Calculated properties

Within PBE0-D3(BJ)//ωB97X-D3(BJ), the dissociative attachment process e + AsF₃ → F + AsF₂⁻ in the gas phase (remark: not checked against measurements) is found to have a thermodynamic threshold (T = 0 K) of 3.76 eV.

Within B2GP-PLYP-D3(BJ)//ωB97X-D3(BJ), the gas-phase dissociative ionization e⁻ + Zr(CH2tBu)Cl3 → Zr(CH2tBu)Cl2⁺ (rearranged) + Cl + 2 e⁻ (remark: not checked against measurements) is found to have a thermodynamic threshold (T = 0 K) of 11.34 eV.

the gas-phase dissociative electron attachment e⁻ + Si(O)Me2 → SiMe2 + O⁻ was studied in r²SCAN-D4//ωB97X-D3(BJ) (remark: not checked against measurements), where its thermodynamic threshold (T = 0 K) equals 5.26 eV.

Within ωB97M-V//ωB97X-D3(BJ), the gas-phase dissociative ionization e⁻ + AuMe(N2) → AuMe + N2⁺ + 2 e⁻ (remark: not checked against measurements; unsure, as CCSD(T) disagrees) is found to have a thermodynamic threshold (T = 0 K) of 16.56 eV.

the gas-phase dissociative electron attachment e⁻ + SnMe(SiH3) → Sn(SiH3) + CH3⁻ was studied in r²SCAN-D4//ωB97X-D3(BJ) (remark: not checked against measurements), where its thermodynamic threshold (T = 0 K) equals 2.20 eV.

Within ωB97M-V//ωB97X-D3(BJ), the process GeH(SiH₃)(g) + e⁻ → Ge(SiH₃)(g) + H⁺(g) + 2e⁻ (remark: not checked against measurements) is found to have a thermodynamic threshold (T = 0 K) of 16.33 eV.

the gas-phase dissociative electron attachment e⁻ + SiH3(SMe) → SiH3⁻ + SMe was studied in CCSD(T)//ωB97X-D3(BJ) (remark: not checked against measurements), where its thermodynamic threshold (T = 0 K) equals 2.18 eV.

Within CCSD(T)//ωB97X-D3(BJ), the process MgFCl(g) + e⁻ → MgF(g) + Cl⁺(g) + 2e⁻ (remark: not checked against measurements) is found to have a thermodynamic threshold (T = 0 K) of 17.64 eV.

Within B2GP-PLYP-D3(BJ)//ωB97X-D3(BJ), the gas-phase dissociative ionization e⁻ + InMe2(NHMe) → InMe2 + NHMe⁺ (rearranged) + 2 e⁻ (remark: not checked against measurements) is found to have a thermodynamic threshold (T = 0 K) of 8.90 eV.

the gas-phase dissociative electron attachment e⁻ + Si(OMe)2 → Si(OMe) + OCH3⁻ was studied in ωB97M-V//ωB97X-D3(BJ) (remark: not checked against measurements), where its thermodynamic threshold (T = 0 K) equals 3.34 eV.

e + AlCl(NH₂)₂ → NH₂ + AlCl(NH₂)+ + 2e (dissociative ionization, gas phase) was studied in ωB97M-V//ωB97X-D3(BJ) (remark: not checked against measurements), where its thermodynamic threshold (T = 0 K) equals 11.82 eV.

the gas-phase dissociative ionization e⁻ + SiCl(NMe2) → Si(NMe2) + Cl⁺ + 2 e⁻ was studied in PBE0-D3(BJ)//ωB97X-D3(BJ) (remark: not checked against measurements), where its thermodynamic threshold (T = 0 K) equals 17.43 eV.

the gas-phase ion-pair formation e⁻ + Ni(NH3) → Ni⁻ + NH3⁺ + e⁻ was studied in r²SCAN-D4//ωB97X-D3(BJ) (remark: not checked against measurements; a ground state's spin is unsure), where its thermodynamic threshold (T = 0 K) equals 9.65 eV.

Within CCSD(T)//ωB97X-D3(BJ), H⁻ production by DEA to gas-phase CHF₂CHF with C₂HF₃ as the neutral fragment (parent molecule: 1,2,2-trifluoroethyl radical) (remark: not checked against measurements) is found to have a thermodynamic threshold (T = 0 K) of 1.10 eV.

the gas-phase reaction e + ZrO(OH)₂ → OH⁺ + ZrO(OH) + 2e was studied in B2GP-PLYP-D3(BJ)//ωB97X-D3(BJ) (remark: not checked against measurements), where its thermodynamic threshold (T = 0 K) equals 18.15 eV.

the gas-phase reaction e + Ge(SH)₄ → SH⁺ + Ge(SH)₃ + 2e was studied in ωB97M-V//ωB97X-D3(BJ) (remark: not checked against measurements), where its thermodynamic threshold (T = 0 K) equals 13.45 eV.

Within ωB97M-V//ωB97X-D3(BJ), the gas-phase dissociative ionization e⁻ + SnMeCl2 → SnMeCl⁺ + Cl + 2 e⁻ (remark: not checked against measurements) is found to have a thermodynamic threshold (T = 0 K) of 11.06 eV.

the gas-phase dissociative electron attachment e⁻ + ZrMeCl2 → ZrCl2 + CH3⁻ was studied in PBE0-D3(BJ)//ωB97X-D3(BJ) (remark: not checked against measurements), where its thermodynamic threshold (T = 0 K) equals 3.16 eV.

Within PBE0-D3(BJ)//ωB97X-D3(BJ), e + ZnH(SiH₃) → SiH₃ + ZnH+ + 2e (dissociative ionization, gas phase) (remark: not checked against measurements) is found to have a thermodynamic threshold (T = 0 K) of 10.77 eV.

the gas-phase ion-pair formation e⁻ + SiHCl2Br → SiHCl2⁺ + Br⁻ + e⁻ was studied in ωB97M-V//ωB97X-D3(BJ) (remark: not checked against measurements), where its thermodynamic threshold (T = 0 K) equals 8.41 eV.

Within PBE0-D3(BJ)//ωB97X-D3(BJ), the gas-phase dissociative electron attachment e⁻ + LaH(OMe)2 → La(OMe)2⁻ + H (remark: not checked against measurements) is found to have a thermodynamic threshold (T = 0 K) of 2.08 eV.

the gas-phase ion-pair formation e⁻ + nPrCHO → CH2CHO⁻ + C2H5⁺ + e⁻ (parent molecule: butanal) was studied in B2GP-PLYP-D3(BJ)//ωB97X-D3(BJ) (remark: not checked against measurements), where its thermodynamic threshold (T = 0 K) equals 9.69 eV.

Within CCSD(T)//ωB97X-D3(BJ), F⁻ production by DEA to gas-phase SnFBr with SnBr as the neutral fragment (remark: not checked against measurements) is found to have a thermodynamic threshold (T = 0 K) of 1.72 eV.

the gas-phase dissociative electron attachment e⁻ + Se(OH)(OMe) → Se(OH)⁻ + OCH3 was studied in r²SCAN-D4//ωB97X-D3(BJ) (remark: not checked against measurements), where its thermodynamic threshold (T = 0 K) equals 0.58 eV.